Calculated properties

[r2SCAN+rVV10] single Cu adatom on the Al(111) surface alloy with 25 at.% Zn in the outermost layer (remark: the added element's arrangement is assumed): distance to the nearest Al atom (at its lowest site) = 2.31 Å, height above the clean surface's outermost atom (at its lowest site) = 1.41 Å, magnitude of its Hirshfeld spin moment (at its lowest site) = 0.00 μB